Simulation summary

Q: What does PBEsol give for Pb3Si3N8 (P-6) (remark: doubtful: the gap is so narrow that the bands may be crossed or inverted)?
A: The calculated E_gap is 0.05 eV.